Computed values

## orthorhombic Pt2PdGe in Fmmm, neutral Vac(Pt) center (13-fold site), simulation box of 32 atoms
r2SCAN+SOC results
DOS within ~0.4 eV of EF: 0.366 states/eV per atom

## hexagonal Mg2Tl in P-62m
PBEsol results
DOS within ~0.2 eV of EF: 0.403 states/eV per atom